Simulation summary

1. clean Cu(111) surface, surface Cu atom (bonded to 9 Cu, and to Si of the adsorbate; level with the adsorbate-free surface's top heavy atom; Cu-Cu 2.48 to 2.58 Å, Cu-adsorbate Si 2.79 Å) beside reacted Si(nPr)Cl3 (split into C3H7Cl2Si (on Cu) and Cl (on Cu)), coverage 1.14 × 10¹⁴ cm⁻²: PBEsol ΔSCF on r²SCAN+rVV10 geometries (remark: its lab check passed, but had no case like this; other products may be lower) core-level Cu 2p3/2 binding energy (from the Fermi level, calibrated to one measured line) 932.61 eV, core-level Cu 2p3/2 binding-energy shift (relative to the substrate's own line) -0.20 eV